Formula & Case & Method & Remark & Dissociation energy at 0 K [eV] \\
\hline
gas-phase dissociation AgCl(CNMe)⁻ → AgCl⁻ + CNMe & CNMe: methyl isocyanide & ωB97M-V//ωB97X-D3(BJ) & not checked against measurements & 0.69 \\